DFT results

GGA-PBE gives Rb5Br4I (space group No. 123) (at 1.5 GPa) a lattice constant a of 9.605 Å, a lattice constant c of 4.245 Å, a density of 3.705 g/cm³, a mean distance to the nearest neighbour of 3.437 Å and a mean distance from the Br site to its 11 nearest neighbours of 3.739 Å. WC predicts that a two-dimensional structure of TiSnS4 (-1.2% biaxial strain in its plane) has a work function of 6.18 eV. HSEsol predicts that SnMgO2 (space group No. 129) has a calculated band gap of 2.85 eV. GGA-PBEsol gives Co3PdCu2 (space group No. 156) a volume of 11.6 Å³ per atom.